| Crystal | System | Theory | Transition-state interatomic distance of the Si–N bond made in the reaction [Å] | Transition-state interatomic distance of the N–Ga bond made in the reaction [Å] | TS bond length of the Si–N bond that is cleaved [Å] | Lower bound on the magnitude of the imaginary frequency at the transition state [cm⁻¹] |
|---|---|---|---|---|---|---|
| bare GaN(10-10) surface | reaction SiMe3(NMe2) → SiMe3* + NMe2* (dissociative adsorption), 0.99 nm² surface cell | r2SCAN+rVV10 | 2.28 | 1.98 | 1.99 | 88 |